Crystal & Symmetry & System & Method & Remark & Result \\
\hline
wurtzite GaN & - & B atom occupying a Ga lattice site paired with a Mn atom occupying a Ga lattice site, charge -1, spin 5/2, about C1 symmetry, nucleus: Ga with 4 N at 1.91 to 1.96 Å, 3.2 Å from the atom with the most spin & r²SCAN on HSE06 geometries & - & ⁶⁹Ga quadrupolar coupling constant CQ -8.75 MHz; site spin magnetisation (Voronoi-cell integration) 0.007 electrons \\
β-Ga2O3 & C2/m & N on O's site next to Zn on Ga's site, charge +2, spin 1, on the Ga site with 4 O at a mean 1.84 Å and the O site with 3 Ga at a mean 1.91 Å, about C1 symmetry, nucleus: Ga with 4 O at 1.78 to 2.05 Å, 2.77 Å from the atom with the most spin & DFT-HSE06 & the ground state is unsure & ⁶⁹Ga quadrupolar coupling constant CQ 70.9 MHz; η 0.21; site spin magnetisation (Voronoi-cell integration) 0.019 electrons; integrated s spin density inside the atomic PAW sphere 0.004 electrons; atomic p spin population ρp (PAW sphere) 0.014 electrons; d-orbital spin population in the atom's PAW sphere 0.005 electrons \\